LDA on r²SCAN+rVV10 geometries predicts that an unsupported 6-cation-layer HfO₂ (-111) slab cleaved from the monoclinic P21/c phase (bare, doped with 1 Al for Hf and 1 F for O per 44 Å² cell, dopants in the second cation layer) (remark: not checked against measurements) has a solution energy (taking up corundum and HF and giving off monoclinic HfO2 and H2O) of 0.231 eV per Al and a ΔE_vac(doped) − ΔE_vac(undoped) with ΔE_vac taken as dopant-side face minus far face of 0.04 eV.

one-shot HSE06 on r²SCAN+rVV10 orbitals and geometries gives a slab model of the orthorhombic Pca21 ZrO₂ (001) surface (free-standing, 6 cation layers) (polar along c, 1×2 in-plane supercell, 2 ion pairs adsorbed (OH⁻ on the positive side, H⁺ on the negative side), 2 substitutional aluminum on zirconium sites and 1 oxygen vacancy per 53 Å² supercell, dopants in the cation plane nearest the negative polar surface) (remark: not checked against measurements; includes a lasting rearrangement of the host) a solution energy relative to corundum and monoclinic ZrO₂ of -0.023 eV per Al.